Computed values

| compound | theory | remark | result |
|---|---|---|---|
| one Co atom adsorbed on two Ta monolayers grown pseudomorphically on Mo(110) | transition-state theory on RPBE with r2SCAN+rVV10's prefactor | not checked against measurements; functionals disagree on its spin; the added element's arrangement is assumed | per-path rate constant for hopping in the lowest-barrier direction at 25 °C 17000 s⁻¹; per-path rate constant for hopping in the lowest-barrier direction at 100 °C 730000 s⁻¹; per-path rate constant for hopping in the lowest-barrier direction at 250 °C 5.2e+07 s⁻¹; per-path rate constant for hopping in the lowest-barrier direction at 400 °C 5.6e+08 s⁻¹ |
| single Ru adatom on a monolayer of Ru adopting the in-plane lattice of Pt(111) | transition-state theory on PBEsol | not checked against measurements; the added element's arrangement is assumed | per-path rate constant for hopping in the lowest-barrier direction at 25 °C 51 s⁻¹; per-path rate constant for hopping in the lowest-barrier direction at 100 °C 7600 s⁻¹; per-path rate constant for hopping in the lowest-barrier direction at 250 °C 2.3e+06 s⁻¹; per-path rate constant for hopping in the lowest-barrier direction at 400 °C 5.4e+07 s⁻¹ |
| single Ag atom adsorbed on Au(111) | transition-state theory on PBEsol with r2SCAN+rVV10's prefactor | the same calculation in r2SCAN+rVV10 missed its lab check on barriers; only a scale, as the barrier is under 3 kT | per-path rate constant for hopping in the lowest-barrier direction at 250 °C 1.7e+11 s⁻¹; per-path rate constant for hopping in the lowest-barrier direction at 400 °C 2.8e+11 s⁻¹ |
| lone Cu adatom on the Si-alloyed Al(111) surface, with Si in 25% of top-layer sites | transition-state theory on r2SCAN+rVV10 | not checked against measurements; the adatom is metastable, as it's lower once it enters or rearranges the surface; it's partly embedded in the top layer; the added element's arrangement is assumed | per-path rate constant for hopping in the lowest-barrier direction at 25 °C 340000 s⁻¹; per-path rate constant for hopping in the lowest-barrier direction at 100 °C 9.2e+06 s⁻¹; per-path rate constant for hopping in the lowest-barrier direction at 250 °C 3.9e+08 s⁻¹; per-path rate constant for hopping in the lowest-barrier direction at 400 °C 3.1e+09 s⁻¹ |
| a single Pb adatom on Cu(111) | transition-state theory on PBEsol with r2SCAN+rVV10's prefactor | the same calculation in r2SCAN+rVV10 missed its lab check on barriers; only a scale, as the barrier is under 3 kT | per-path rate constant for hopping in the lowest-barrier direction at 25 °C 1.5e+11 s⁻¹; per-path rate constant for hopping in the lowest-barrier direction at 100 °C 2.1e+11 s⁻¹; per-path rate constant for hopping in the lowest-barrier direction at 250 °C 3e+11 s⁻¹; per-path rate constant for hopping in the lowest-barrier direction at 400 °C 3.7e+11 s⁻¹ |